Calculations on an AB-type thermal ALD process for Ir on Ir(100) (A = Ir(C2H4)2(acac), B = H2O) (doses: 10 Pa for 2 s then 100 Pa for 10 s, with 5 s purges, acac: acetylacetonate) with a mean-field microkinetic model on r²SCAN+rVV10//rev-vdW-DF2 (worse than guessing on published processes) (remark: this model missed its lab check; the precursor already loosens a ligand as it lands; the model has no sink for the precursor's carbon, so any that stays limits growth; self-limited growth) yield a net Ir deposition per ALD cycle at 200 °C of 1.5 atoms/nm², a net Ir deposition per ALD cycle at 300 °C of 1.5 atoms/nm² and a net Ir deposition per ALD cycle at 400 °C of 1.5 atoms/nm².